DFT-r2SCAN gives Cs2SnI2Br4 in I4/mmm, no. 139 an electronic permittivity by r2SCAN of 3.73.